DFT results

Within r2SCAN meta-GGA, TbMgSn [I4/mmm, #139] is found to have an imaginary dielectric function ε2 (interband only) at 0.5 eV of 30, an imaginary dielectric function ε2 (interband only) at 0.75 eV of 26, an imaginary dielectric function ε2 (interband only) at 1 eV of 23, an imaginary dielectric function ε2 (interband only) at 1.25 eV of 19, an imaginary dielectric function ε2 (interband only) at 1.5 eV of 17 and an imaginary dielectric function ε2 (interband only) at 2 eV of 16.
beta-K2SO4-type Rb2CoCl4 was studied in r²SCAN+U+rVV10, where its energy above the ground-state hull equals 1 meV atom⁻¹ and its mass per unit volume equals 3.01 g/cc.